Simulation summary

Task: estimate the rev-vdW-DF2 result for the reaction Al(N(CH3)2)(Me-amd)* → Al(N(CH3)2)* + Me-amd* on Al-terminated θ-CuAl2(001) (Me-amd: N,N'-dimethylacetamidinate).
Answer: breaking Al-N bond distance at the TS 2.28 Å, magnitude of the imaginary frequency at the transition state in the rigid-slab approximation 56 1/cm, transition-state net Bader charge of the adsorbate -0.85 e and E_ZPE(TS) − E_ZPE(IS) 0.02 eV